## m-zirconia, Sc_Zr–F_O pair, charge +1, spin 1/2, on the O site with 3 Zr at a mean 2.09 Å, about C1 symmetry, nucleus: Zr with 7 O at 2.05 to 2.24 Å, 2.19 Å from the atom with the most spin
HSE06 results
e²qQ/h (⁹¹Zr): -26.2 MHz
nuclear quadrupole coupling asymmetry η: 0.13
N↑ − N↓ in the atom's Voronoi cell: -0.013 electrons
l = 0 projected spin population in the atom's PAW sphere: -0.003 electrons
atomic p spin population ρp (PAW sphere): -0.001 electrons
d-orbital spin population in the atom's PAW sphere: -0.010 electrons